Simulation summary

Crystal & Space group & Functional & Remark & Mixing energy relative to CdSc2O4 and ZnSc2O4 in the R3m structure [meV per atom] \\
\hline
ZnCdSc4O8 & R3m & MACE-MPA-0 (machine-learned potential) & doubtful: the cell and its end members may not have kept one structure & 31.95 \\